First-principles data

* NbNi3Al4 (Pm): HSE06 hybrid DFT energy of formation -0.46 eV per atom
* Ta3Nb5AlGaGe2 (P1): r2SCAN+SOC energy of formation -0.36 eV per atom
* HfIn2Ga (I-4m2): r2SCAN meta-GGA energy of formation -0.18 eV per atom
* Sc4AlC2Sb (P-6m2): r2SCAN-L (remark: doubtful: it includes the strain energy of another functional's geometry) energy of formation -0.70 eV per atom